DFT results

cubic NiSnTe (P2_13); HSE06 with spin-orbit coupling; energy gap E_g from HSE06 with spin-orbit interaction: 0.00 eV
hexagonal CaAuAs (P6_3/mmc); HSE06 with spin-orbit coupling; energy gap E_g from HSE06 with spin-orbit interaction: 0.00 eV
cubic Hg4Po3Te (P-43m); HSE06 with spin-orbit coupling; energy gap E_g from HSE06 with spin-orbit interaction: 0.00 eV; signed inversion gap at the HSE06 level (positive if normal, negative if inverted): -1.94 eV
monoclinic In2BiSb (P2/m); HSE06 with spin-orbit coupling; energy gap E_g from HSE06 with spin-orbit interaction: 0.00 eV; signed inversion gap at the HSE06 level (positive if normal, negative if inverted): -0.04 eV
monoclinic W2Ga2Al2Si (C2/m); HSE06 with spin-orbit coupling; energy gap E_g from HSE06 with spin-orbit interaction: 0.00 eV; signed inversion gap at the HSE06 level (positive if normal, negative if inverted): -0.25 eV
cubic Tl3GaSb4 (P-43m); HSE06 with spin-orbit coupling; energy gap E_g from HSE06 with spin-orbit interaction: 0.00 eV; signed inversion gap at the HSE06 level (positive if normal, negative if inverted): -1.33 eV
Ir3Ge7 (Im-3m); HSE06 with spin-orbit coupling; energy gap E_g from HSE06 with spin-orbit interaction: 0.00 eV; signed inversion gap at the HSE06 level (positive if normal, negative if inverted): -0.13 eV
orthorhombic Sr2AuHgGeAs (Pmma); HSE06 with spin-orbit coupling; energy gap E_g from HSE06 with spin-orbit interaction: 0.00 eV; signed inversion gap at the HSE06 level (positive if normal, negative if inverted): -0.45 eV
trigonal Sb2Po2Se (P-3m1); HSE06 with spin-orbit coupling; energy gap E_g from HSE06 with spin-orbit interaction: 0.00 eV; signed inversion gap at the HSE06 level (positive if normal, negative if inverted): -0.81 eV
rhombohedral SrGe4 (R-3m); HSE06 with spin-orbit coupling; energy gap E_g from HSE06 with spin-orbit interaction: 0.00 eV; signed inversion gap at the HSE06 level (positive if normal, negative if inverted): -0.53 eV
monoclinic BaPbSn (P2_1/m); HSE06 with spin-orbit coupling; energy gap E_g from HSE06 with spin-orbit interaction: 0.00 eV; signed inversion gap at the HSE06 level (positive if normal, negative if inverted): -2.13 eV
tetragonal WSi2 (I4/mmm); HSE06 with spin-orbit coupling; energy gap E_g from HSE06 with spin-orbit interaction: 0.00 eV
orthorhombic Ca5Ge2S (Cmcm); HSE06 with spin-orbit coupling; energy gap E_g from HSE06 with spin-orbit interaction: 0.00 eV; signed inversion gap at the HSE06 level (positive if normal, negative if inverted): -0.25 eV
rhombohedral ZnSnSb2 (R3m); HSE06 with spin-orbit coupling; energy gap E_g from HSE06 with spin-orbit interaction: 0.00 eV
trigonal YSc3Fe6Si2 (P3m1), spins: c; HSE06 with spin-orbit coupling, spins along c; energy gap E_g from HSE06 with spin-orbit interaction: 0.00 eV; signed inversion gap at the HSE06 level (positive if normal, negative if inverted): -0.15 eV
trigonal NaIn4As3 (P-3m1); HSE06 with spin-orbit coupling; energy gap E_g from HSE06 with spin-orbit interaction: 0.00 eV; signed inversion gap at the HSE06 level (positive if normal, negative if inverted): -0.38 eV
rhombohedral BaIn2BiSb (R-3m); HSE06 with spin-orbit coupling; energy gap E_g from HSE06 with spin-orbit interaction: 0.28 eV; signed inversion gap at the HSE06 level (positive if normal, negative if inverted): -0.88 eV
kawazulite (Bi2Te2Se); HSE06 with spin-orbit coupling; energy gap E_g from HSE06 with spin-orbit interaction: 0.31 eV; signed inversion gap at the HSE06 level (positive if normal, negative if inverted): -0.46 eV